LDA run on AlMnTlF6 in P312, S_{F}, 1 out of 18 (remark: doubtful: it includes the strain energy of another functional's geometry) finished: substitution energy = 3.97 eV
MS-B86bl run on anorpiment (As2S3) in P-1, Pb substituting for As (site 1 of 4), 1 in 16 (remark: doubtful: it includes the strain energy of another functional's geometry) finished: substitution energy = 0.62 eV
r²SCAN run on Mg2PN3 in Cmc21, Co substituting for P, 1 in 6 (remark: doubtful) finished: substitution energy = 5.27 eV
mBEEF run on Mg2Sr3 in P4/mbm, Ca_{Sr} (4-fold site), 1 out of 18 (remark: doubtful: it includes the strain energy of another functional's geometry) finished: substitution energy = -0.01 eV
HSE run on FeCo2AlC in P2/m, Mo substituting for Fe, 1 in 6 (remark: doubtful) finished: substitution energy = 0.07 eV
GGA-PBEsol run on TaPt in Pmma, Zn substituting for Pt, 1 in 16 finished: substitution energy = 1.41 eV
r²SCAN run on C15 Co2Nb in Fd-3m, Pb_{Co}, 1 out of 16 finished: substitution energy = 1.90 eV
SevenNet-0 (machine-learned potential) run on brownmillerite C2A, Ag_{Al} (4-fold site), 1 out of 8 finished: substitution energy = 8.32 eV
SevenNet-0 (machine-learned potential) run on Al8Fe5 in I-43m, Au_{Al} (12-fold site), 1 out of 16 finished: substitution energy = 0.23 eV
LDA run on Al5GaAs3Sb3 in Pmm2, Si_{Sb} (site 1 of 3), 1 out of 6 (remark: doubtful: it includes the strain energy of another functional's geometry) finished: substitution energy = 1.00 eV
GGA-PBEsol run on PdNiZn5 in P4/mmm, Fe substituting for Ni, 1 in 4 finished: substitution energy = 1.15 eV
MACE-MPA-0 (machine-learned potential) run on ordered K0.6Na0.4I in Immm, Te_{I} (next to 4 K and 2 Na), 1 out of 15 finished: substitution energy = 2.07 eV
r²SCAN run on AlPt3Ca2Si4 in C222, Pd_{Pt} (4-fold site), 1 out of 9 (remark: doubtful: it includes the strain energy of another functional's geometry) finished: substitution energy = 0.47 eV
LDA run on Cu3AsSSe3 in Cm, Bi substituting for As, 1 in 4 (remark: doubtful: it includes the strain energy of another functional's geometry) finished: substitution energy = 0.11 eV
PET-OMat-S (machine-learned potential) run on Al3Cu4Ir3 in P-1, Ag_{Cu} (next to 4 Al, 4 Cu and 3 Ir), 1 out of 12 finished: substitution energy = 0.41 eV
MACE-MPA-0 (machine-learned potential) run on ZnHf2C in P63/mmc, P_{C}, 1 out of 8 finished: substitution energy = 0.81 eV